DFT results

β-trisilicon tetranitride in P6_3/m, hexagonal, complex of a Ge-on-Si substitution and a Ge-on-Si substitution, total magnetic moment 1 μB for q = -1 and 0 μB for q = -2, metastable configuration at q = -2 by r2SCAN (remark: one charge is never the lowest (negative U); such energies were too low in their lab check) -> vertical photoionization energy (electron release from charge -2) 2.08 eV, vertical emission energy if radiative (hole capture at charge -2) 2.90 eV